Calculated properties

HSE12 predicts that monoclinic GaVO4 (gallium vanadate) (space group C2/m, monoclinic) has a calculated band gap of 4.41 eV. r2SCAN+D3(BJ) predicts that Ca2AuP (space group Fm-3m) (on the lattice of Ba2AuP) has a calculated band gap of 0.51 eV. HSE06 gives monoclinic NaO3 (sodium ozonide) (space group P2_1, monoclinic) (uniaxial strain ε = +1% along [001]) (remark: doubtful: it relaxed to a cell whose proportions differ from the given one's by over 8%) a calculated band gap of 0.00 eV. HSE06 gives tetragonal GeTiZr (space group I4/mmm, tetragonal) a calculated band gap of 0.00 eV.